DFT results

rev-vdW-DF2 run on α-cristobalite SiO2(101) surface with 2.4 trimethylsiloxy and 2.4 OH groups per nm², band of the bend of OH bonded to Si (mixed with the Si-O stretch of OH bonded to Si; motion of the slab's own bonds; one mode per cell) at the reacting site before the step O-H* + SiMe3(NMe2) → O-SiMe3* + HNMe2, cell covering 1.6 square nanometres (remark: not checked against measurements; one of several forms of this termination; less sure, as it couples to atoms that were held) finished: out-of-plane IR intensity per cell = 93 km/mol